First-principles data

According to DFT-PBEsol, As substituting for Te in KLiTe (P4/nmm) (under -1% of biaxial strain in the (001) plane, 1 in 8) has a substitution energy of 2.48 eV.

According to rev-vdW-DF2, the I(Te) defect in trigonal PtMoSe₃Te (P3m1) (1 in every 4 substituted) has a substitution energy of 0.35 eV.